Computed values

When the zirconium titanium vanadium arsenide Zr2TiVAs2 (Immm) is calculated with r2SCAN (remark: doubtful), the energy of mixing from ZrTiAs and ZrVAs in the I4/mmm structure is -17.95 meV/atom.